DFT results

According to HSE06 on r2SCAN geometries, a Zn atom (bonded to 4 O; 3.70 Å from the defect) at interstitial H (charge -1; as H on metal; nearest metals Ga at 1.6 Å, In at 2.1 Å, Ga at 2.9 Å, Ga at 3.3 Å and Ga at 3.7 Å) in amorphous InGaZnO_x (In/Ga/Zn molar ratio 2/1/1) (remark: such values missed their lab check; a learned potential made the glass; usually not the lowest form at this charge; includes a lasting rearrangement of the glass) has a ⁶⁷Zn NMR quadrupolar coupling parameter C_Q of -21.7 MHz. According to DFT (r2SCAN), a Zn atom (bonded to 4 O; 3.16 Å from the defect) at interstitial H (charge -1; as a hydroxyl; nearest metals Zn at 2.4 Å, In at 2.7 Å, In at 2.8 Å, Ga at 2.8 Å and Ga at 3.0 Å) in amorphous InGaZnO_x (In/Ga/Zn molar ratio 1/3/2) (remark: such values missed their lab check; a learned potential made the glass; it may ionize in a larger cell; metals trap two of the electrons, and in HSE06 such forms are almost never as stable as charge +1; the sign means little, as η is near 1) has a ⁶⁷Zn NMR quadrupolar coupling parameter C_Q of 20.4 MHz and a quadrupolar asymmetry of 0.93. At the HSE06 on r2SCAN geometries level, a Zn atom (bonded to 5 O; to 4 O without the defect; 3.56 Å from the defect) at interstitial H (charge -1; as a hydroxyl; nearest metals Ga at 2.4 Å, In at 2.6 Å, Ga at 2.6 Å, In at 3.0 Å and Zn at 3.1 Å) in amorphous In-Ga-Zn oxide (In:Ga:Zn = 2:3:1) (remark: such values missed their lab check; a learned potential made the glass; metals trap two of the electrons, and in HSE06 such forms are almost never as stable as charge +1) shows a ⁶⁷Zn NMR quadrupolar coupling parameter C_Q of 14.7 MHz. According to LAK on r2SCAN geometries, a Zn atom (neighbours O at 1.88, 1.90 and 1.91 Å; nearest metal Zn at 2.79 Å; 2.65 Å from the defect) at an O vacancy (charge +2; the missing O was bonded to 1 In, 1 Ga and 1 Zn; nearest metals In at 2.2 Å, Zn at 2.7 Å, Ga at 2.8 Å, Zn at 3.0 Å and Zn at 3.2 Å) in amorphous InGaZnO4 of low density (5.24 g/cm³) (remark: such values missed their lab check; a learned potential made the glass) has a ⁶⁷Zn NMR quadrupolar coupling parameter C_Q of 49.8 MHz and a quadrupolar asymmetry of 0.19. At the DFT (r2SCAN) level, a Zn atom (bonded to 3 O; to 4 O without the defect; 2.58 Å from the defect) at an O vacancy holding two H (charge +2; as one H on metal and a hydroxyl; the missing O was bonded to 2 Ga and 2 Zn; nearest metals Ga at 1.8 Å, Zn at 2.6 Å, Zn at 2.9 Å, Ga at 3.0 Å and Zn at 3.1 Å) in amorphous Ga-Zn oxide (Ga:Zn = 1:1) (remark: such values missed their lab check; a learned potential made the glass) shows a ⁶⁷Zn NMR quadrupolar coupling parameter C_Q of 51.4 MHz and a quadrupolar asymmetry of 0.15. According to HSE06 on r2SCAN geometries, a Zn atom (bonded to 4 O; 3.91 Å from the defect) at an O vacancy (charge 0; the missing O was bonded to 2 In and 2 Zn; nearest metals Zn at 1.8 Å, In at 1.9 Å, Zn at 2.2 Å, In at 2.5 Å and In at 2.9 Å) in amorphous In-Ga-Zn oxide (In:Ga:Zn = 2:1:2) (remark: such values missed their lab check; a learned potential made the glass; it may ionize in a larger cell) has a ⁶⁷Zn NMR quadrupolar coupling parameter C_Q of -26.4 MHz. At the HSE06 on r2SCAN geometries level, a Zn atom (bonded to 3 O and 1 H; to 4 O without the defect; 1.71 Å from the defect) at an O vacancy holding two H (charge 0; as two H on metals; the missing O was bonded to 1 In and 3 Zn; nearest metals Zn at 1.9 Å, Zn at 2.1 Å, Zn at 2.3 Å, In at 2.6 Å and Zn at 3.1 Å) in amorphous InGaZnO_x (In/Ga/Zn molar ratio 1/1/4) (remark: such values missed their lab check; a learned potential made the glass) shows a ⁶⁷Zn NMR quadrupolar coupling parameter C_Q of -11.3 MHz. According to LAK on r2SCAN geometries, a Zn atom (neighbours O at 1.97, 1.98 and 2.03 Å; H at 1.68 Å; nearest metal Zn at 2.91 Å; 1.68 Å from the defect) at an O vacancy holding one H (charge +1; as H on metal; the missing O was bonded to 1 In and 3 Zn; nearest metals Zn at 2.0 Å, Zn at 2.0 Å, In at 2.4 Å, Zn at 2.4 Å and Zn at 3.2 Å) in amorphous ternary oxide containing indium and zinc in a mole ratio of 1 to 3 (remark: such values missed their lab check; a learned potential made the glass) has a ⁶⁷Zn NMR quadrupolar coupling parameter C_Q of 12.4 MHz and a quadrupolar asymmetry of 0.33. According to r2SCAN with semicore states, a Zn atom (bonded to 4 O at 1.93 to 2.11 Å) in amorphous ternary oxide containing gallium and zinc in a mole ratio of 1 to 2 (pristine structure from quench run 2) (remark: such values missed their lab check; a learned potential made the glass) has a ⁶⁷Zn NMR quadrupolar coupling parameter C_Q of 22.1 MHz. At the DFT (r2SCAN) level, a Zn atom (bonded to 4 O at 1.94 to 2.00 Å) (the lower in coupling of 2 such) in amorphous InGaZnO_x (In/Ga/Zn molar ratio 3/1/2) (pristine structure from quench run 2) (remark: such values missed their lab check; a learned potential made the glass) shows a ⁶⁷Zn NMR quadrupolar coupling parameter C_Q of 6.0 MHz and a quadrupolar asymmetry of 0.34. At the DFT (r2SCAN) level, a Zn atom (bonded to 5 O at 2.05 to 2.31 Å) in amorphous InGaZnO_x (In/Ga/Zn molar ratio 1/1/2) (pristine structure from quench run 5) (remark: such values missed their lab check; a learned potential made the glass) shows a ⁶⁷Zn NMR quadrupolar coupling parameter C_Q of -14.3 MHz and a quadrupolar asymmetry of 0.78. At the DFT (r2SCAN) level, a Zn atom (bonded to 4 O; 2.78 Å from the defect) (the higher in coupling of 2 such) at interstitial H (charge +1; as a hydroxyl; nearest metals Zn at 2.5 Å, In at 2.5 Å, Zn at 2.8 Å, In at 2.8 Å and Zn at 2.8 Å) in amorphous InGaZnO_x (In/Ga/Zn molar ratio 1/3/6) (remark: such values missed their lab check; a learned potential made the glass) shows a ⁶⁷Zn NMR quadrupolar coupling parameter C_Q of 38.5 MHz and a quadrupolar asymmetry of 0.15. According to r2SCAN with semicore states, a Zn atom (bonded to 4 O at 1.98 to 2.06 Å) in amorphous InGaZnO_x (In/Ga/Zn molar ratio 2/1/3) (pristine structure from quench run 1) (remark: such values missed their lab check; a learned potential made the glass) has a ⁶⁷Zn NMR quadrupolar coupling parameter C_Q of 15.1 MHz. According to r2SCAN with semicore states, a Zn atom (bonded to 5 O at 1.95 to 2.20 Å) in amorphous In-Zn oxide (In:Zn = 1:1) (defect-free, quenched sample 2) (remark: such values missed their lab check; a learned potential made the glass) has a ⁶⁷Zn NMR quadrupolar coupling parameter C_Q of 11.5 MHz. At the LAK on r2SCAN geometries level, a Zn atom (bonded to 4 O; 3.15 Å from the defect) at interstitial H (charge -1; as H on metal; nearest metals In at 1.9 Å, In at 1.9 Å, In at 3.1 Å, Zn at 3.1 Å and Zn at 3.2 Å) in amorphous In-Zn oxide (In:Zn = 1:2) (remark: such values missed their lab check; a learned potential made the glass; usually not the lowest form at this charge) shows a ⁶⁷Zn NMR quadrupolar coupling parameter C_Q of 17.1 MHz. At the DFT (r2SCAN) level, a Zn atom (bonded to 4 O; 3.39 Å from the defect) at interstitial H (charge -1; as H on metal; nearest metals Zn at 1.9 Å, In at 2.0 Å, In at 2.2 Å, Zn at 3.2 Å and Ga at 3.3 Å) in amorphous In-Ga-Zn oxide (In:Ga:Zn = 5:1:6) (remark: such values missed their lab check; a learned potential made the glass; usually not the lowest form at this charge) shows a ⁶⁷Zn NMR quadrupolar coupling parameter C_Q of 17.0 MHz and a quadrupolar asymmetry of 0.85.